r2SCAN meta-GGA run on (11-20) Ag3Cu surface (space group R-3m, No. 166), 5.6 Å film finished: surface energy σ = 1.13 J m-2
HSE12 run on (11-20) InSn surface (space group P-6m2, No. 187), 14.6 Å film (remark: doubtful: it includes the strain energy of another functional's geometry) finished: surface energy σ = 0.39 J m-2
optB88-vdW run on (100) SrCo2Ga2 surface (space group P4/nmm, No. 129), 10.4 Å film (remark: doubtful: it includes the strain energy of another functional's geometry) finished: surface energy σ = 1.32 J m-2
r2SCAN+D3(BJ)-ATM run on Ti2PdN (space group P63/mmc), (11-20) surface, 7.4 Å film (remark: doubtful: it includes the strain energy of another functional's geometry) finished: surface energy σ = 2.44 J m-2
DFT (PBEsol) run on (100) In3BiTe4 surface (space group I4/mmm, No. 139), 12.5 Å film finished: surface energy σ = 0.27 J m-2
r2SCAN+SOC run on (11-20) CaLaAsSe surface (space group R3m, No. 160), 12.8 Å film (remark: doubtful: it includes the strain energy of another functional's geometry) finished: surface energy σ = 1.02 J m-2
HSE06 hybrid DFT run on Au4Ag4Sn (space group I4/mmm), (110) surface, 6.3 Å film (remark: doubtful: it includes the strain energy of another functional's geometry) finished: surface energy σ = 0.97 J m-2
PET-MAD-S 1.6 (machine-learned potential) run on (110) AgHS surface (space group Ama2, No. 40), 10.8 Å film finished: surface energy σ = 0.16 J m-2
SevenNet-l3i5 (machine-learned potential) run on (10-10) Mg3Y3AgZn2 surface (space group P-62m, No. 189), 6.5 Å film finished: surface energy σ = 0.75 J m-2
GAM run on (100) ordered Mg0.4Zn0.6S surface (space group I-4m2, No. 119), 5.8 Å film (remark: doubtful: it includes the strain energy of another functional's geometry) finished: surface energy σ = 0.52 J m-2
HSE06 hybrid DFT run on (100) Pt2Pd2Ni5 surface (space group C2/m, No. 12), 10.4 Å film (remark: doubtful: it includes the strain energy of another functional's geometry) finished: surface energy σ = 1.77 J m-2
EAM (force field) run on (101) Co2Ni3 surface (space group I4/mmm, No. 139), 9.7 Å film finished: surface energy σ = 2.98 J m-2
DFT-LDA run on MgLaRhSi2 (space group I-4m2), (100) surface, 10.3 Å film (remark: doubtful: it includes the strain energy of another functional's geometry) finished: surface energy σ = 1.58 J m-2
DFT (PBEsol) run on CsCu2Cl2I (space group P21/m), (100) surface, 14.1 Å film finished: surface energy σ = 0.13 J m-2
HSE06 hybrid DFT run on (111) Sc6Sn2O surface (space group Fm-3m, No. 225), 5.1 Å film (remark: doubtful: it includes the strain energy of another functional's geometry) finished: surface energy σ = 1.10 J m-2
r2SCAN meta-GGA run on (001) AgZn4 surface (space group C2/m, No. 12), 5.5 Å film finished: surface energy σ = 0.99 J m-2
HSE06 hybrid DFT run on (110) ordered PdIn0.5Ga0.5 surface (space group P4/mmm, No. 123), 10.9 Å film (remark: doubtful: it includes the strain energy of another functional's geometry) finished: surface energy σ = 0.90 J m-2
DFT-LDA run on (10-10) MgIn2 surface (space group P-62m, No. 189), 19.4 Å film (remark: doubtful: it includes the strain energy of another functional's geometry) finished: surface energy σ = 0.70 J m-2
r2SCAN+SOC run on (100) TiIrAu surface (space group C2/m, No. 12), 13.1 Å film (remark: doubtful: it includes the strain energy of another functional's geometry) finished: surface energy σ = 2.01 J m-2
r2SCAN meta-GGA run on (110) IrNiCu4 surface (space group P4/mmm, No. 123), 9.2 Å film finished: surface energy σ = 2.16 J m-2
DFT-LDA run on HfTi2C3 (space group I4/mmm), (110) surface, 13.3 Å film (remark: doubtful: it includes the strain energy of another functional's geometry) finished: surface energy σ = 2.07 J m-2
r2SCAN meta-GGA run on (001) Hf6MnZn5 surface (space group Immm, No. 71), 20.5 Å film finished: surface energy σ = 1.90 J m-2
BLYP run on YAsO (space group Imm2), (100) surface, 9.8 Å film (remark: doubtful: it includes the strain energy of another functional's geometry) finished: surface energy σ = 0.70 J m-2
DFT-LDA run on (110) Hf5Zn surface (space group P4/mmm, No. 123), 6.7 Å film (remark: doubtful: it includes the strain energy of another functional's geometry) finished: surface energy σ = 2.04 J m-2
PET-OMAD-S (machine-learned potential) run on (100) LuPb2 surface (space group I4/mmm, No. 139), 7.7 Å film finished: surface energy σ = 0.74 J m-2
PBEsol+SOC run on (311) fluorite NpO2 surface, 8.0 Å film finished: surface energy σ = 1.70 J m-2
LAK run on (0001) corundum-type In2O3 surface, 7.3 Å film (remark: doubtful: it includes the strain energy of another functional's geometry) finished: surface energy σ = 1.45 J m-2
PET-MAD-S 1.6 (machine-learned potential) run on (100) Sc2Ni2In surface (space group P4/mbm, No. 127), 7.1 Å film finished: surface energy σ = 1.59 J m-2
r2SCAN+SOC run on (101) RhPd5 surface (space group P4/mmm, No. 123), 5.3 Å film (remark: doubtful: it includes the strain energy of another functional's geometry) finished: surface energy σ = 1.88 J m-2
r2SCAN+rVV10+SOC run on (11-20) Pb2CdSn2S5 surface (space group R-3m, No. 166), 4.1 Å film (remark: doubtful: it includes the strain energy of another functional's geometry) finished: surface energy σ = 0.24 J m-2
DFT (PBEsol) run on (100) Zr6AuAg surface (space group I4/mmm, No. 139), 11.2 Å film finished: surface energy σ = 1.79 J m-2
HSE06 hybrid DFT run on (100) ordered CsCl0.75Br0.25 surface (space group I4/mmm, No. 139), 10.5 Å film finished: surface energy σ = 0.09 J m-2